DFT results

r²SCAN+D4 gives CaMg (Cmmm) (remark: doubtful: it includes the strain energy of another functional's geometry) a ΔH_mix from the P63/mmc end members Mg and Ca of -93.92 meV per atom. HSE06 predicts that Ca1 Mg7 (No. 187) (remark: doubtful: it includes the strain energy of another functional's geometry) has a ΔH_mix from the P63/mmc end members Mg and Ca of 13.73 meV per atom.